According to ωB97M-V/SMD//B3LYP-D4, the first transition state in the aqueous cleavage of the Hf-O bond of Hf(OH)3-OTi(OH)3 (a cluster model of doped or mixed HfO2) by HCl (3 further explicit waters, etchant at 1 mol/L, its parts already together, a path on which the metal first binds the new group; at this point: Hf-Cl forms) has a Wiberg bond index (WBI) for the Hf-O bond to the departing group of 0.72, an IAO partial charge of the central Hf of 1.73 e, a leaving O atom charge (IAO) of -0.76 e and a Wiberg bond order of the Hf–Cl bond being formed of 0.18.
According to ωB97M-V/SMD//B3LYP-D4, Int2 (Hf(OH)3-OHf(OH)3 + H2SO4, Hf–O cleavage, HfO2 cluster model, aq.) (3 further explicit waters, etchant at 1 mol/L, its parts already together, a path on which the metal first binds the new group; at this point: with the bond whole and a new group other than water on the metal) has a Wiberg bond index (WBI) for the Hf-O bond to the departing group of 0.28, an IAO partial charge of the central Hf of 1.76 e and a leaving O atom charge (IAO) of -0.67 e.